formula & case & theory & remark & result \\
\hline
clean Cu(111) & reaction CoCp2 → C10H9Co* + H* (by C-H scission; CoCp2 = bis(cyclopentadienyl)cobalt) at a full inhibitor layer of aniline (bound by aniline → C6H6N* + ½ H2; 5.4 per nm²), at a gas pressure of 10 Pa, in a 1.48 nm² simulation cell & transition-state theory on rev-vdW-DF2//r2SCAN+rVV10 & not checked against measurements; a structure isn't fully relaxed; a surface atom is drawn up, over an unknown barrier; from a constrained structure, not a true saddle; with estimated vibrations & log10(k/s⁻¹) from the adsorbed state at 250 °C -14.7 \\
bare Ru(0001) & reaction Ru(chd)(CO)3 → C9H7O3Ru* + H* (by C-H scission; Ru(chd)(CO)3 = tricarbonyl(1,3-cyclohexadiene)ruthenium) at a full inhibitor layer of ethanol (bound by EtOH → C2H5O* + ½ H2; 5.7 per nm²), 1.57 nm² cell, gas at 10 Pa & transition-state theory on rev-vdW-DF2//r2SCAN+rVV10 & not checked against measurements; an unconfirmed saddle; the inhibitors move aside, over an unknown barrier; with estimated vibrations & log10(k/s⁻¹) from the adsorbed state at 250 °C -6.4 \\
amorphous Si$_3$N$_4$ with surface densities of 4.3 NH$_2$ and 4.3 NH per nm² & reaction N-[C3H7Cl2Si]* + Hf(NMe2)4 → N-Hf(NMe2)3* + [C3H7Cl2Si]NMe2 (Hf(NMe2)4 = tetrakis(dimethylamido)hafnium) at a full inhibitor layer of trichloro(propyl)silane (bound by Si(nPr)Cl3 + H* → SiC3H7Cl2* + HCl; 2.6 per nm²), less one molecule per cell,, at a gas pressure of 10 Pa, in a 1.16 nm² simulation cell & transition-state theory on HSE06-D3(BJ)//r2SCAN+rVV10 & not checked against measurements; a higher saddle may lie on the way; from a constrained structure, not a true saddle; its edge-sharing tetrahedra may be unusually reactive; one patch of a glass that a learned potential made; the slab has a lower form; with estimated vibrations & log10(k/s⁻¹) from the adsorbed state at 250 °C -19.5 \\
amorphous SiO$_2$ with 4.1×10¹⁴ OH/cm² & reaction O-H* + HfCp2Me2 → O-Hf(C5H5)Me2* + CpH (HfCp2Me2 = bis(cyclopentadienyl)dimethylhafnium), at a gas pressure of 10 Pa, in a 1.45 nm² simulation cell & transition-state theory on rev-vdW-DF2//r2SCAN+rVV10 & this method missed its lab check on sticking probabilities; one patch of a glass that a learned potential made; the saddle may be that of another motion; the slab has a lower form; with estimated vibrations & log10(k/s⁻¹) from the adsorbed state at 250 °C -2.1 \\
amorphous Al$_2$O$_3$ with 7.2×10¹⁴ OH/cm² & reaction O-[C4H12NSi]* + MoCl5 → O-MoCl4* + [C4H12NSi]Cl at a full inhibitor layer of bis(dimethylamino)dimethylsilane (bound by SiMe2(NMe2)2 + H* → SiC4H12N* + C2H7N; 1.8 per nm²), less one molecule per cell,, at a gas pressure of 10 Pa, in a 1.11 nm² simulation cell & transition-state theory on rev-vdW-DF2//r2SCAN+rVV10 & not checked against measurements; an unconfirmed saddle; one patch of a glass that a learned potential made; other bonds change too; the slab has a lower form; with estimated vibrations & log10(k/s⁻¹) from the adsorbed state at 400 °C 7.0 \\
clean W(110) & reaction HfCp(NMe2)3 → Hf(C5H5)(NMe2)2* + NMe2* (HfCp(NMe2)3 = (cyclopentadienyl)tris(dimethylamido)hafnium) at a full inhibitor layer of isopropanol (bound by iPrOH → C3H7O* + ½ H2; 4.0 per nm²), at a gas pressure of 10 Pa, in a 1.48 nm² simulation cell & transition-state theory on optB88-vdW//r2SCAN+rVV10 & not checked against measurements; with estimated vibrations & log10(k/s⁻¹) from the adsorbed state at 250 °C -22.4 \\
amorphous HfO$_2$ with 6.7×10¹⁴ OH/cm² & reaction BuNH2 → C4H10N* + H* (by N-H scission; BuNH2 = butylamine), at a gas pressure of 10 Pa, in a 1.19 nm² simulation cell & transition-state theory on ωB97M-V//r2SCAN+rVV10 & r2SCAN+rVV10 missed its lab check on sticking probabilities; a lower path may exist; one patch of a glass that a learned potential made; with estimated vibrations & log10(k/s⁻¹) from the adsorbed state at 250 °C 0.8 \\
bare Mo(110) & reaction [C4H9O3P]H* + MoCl5 → [C4H9O3P]MoCl4* + HCl at a full inhibitor layer of butylphosphonic acid (bound by BuPO3H2 → PC4H10O3* + ½ H2; 5.9 per nm²), less one molecule per cell,, 1.54 nm² cell, gas at 10 Pa & transition-state theory on optB88-vdW//r2SCAN+rVV10 & not checked against measurements; each molecule is taken to wait as the bound ion; from a constrained structure, not a true saddle; the adsorbed precursor is ionized, so this holds only at about one per cell; the reference layer relaxed to a lower form; with estimated vibrations & log10(k/s⁻¹) from the adsorbed state at 400 °C -8.9 \\
clean (100) surface of TiN & reaction WCl5 → WCl4* + Cl* at a full inhibitor layer of acetylacetone (enol) (bound by Hacac → C5H7O2* + ½ H2; 3.4 per nm²), at a gas pressure of 10 Pa, in a 1.78 nm² simulation cell & transition-state theory on optB88-vdW//r2SCAN+rVV10 & not checked against measurements; each molecule is taken to wait as the bound ion; the adsorbed precursor is ionized, so this holds only at about one per cell; with estimated vibrations & log10(k/s⁻¹) from the adsorbed state at 400 °C -2.2 \\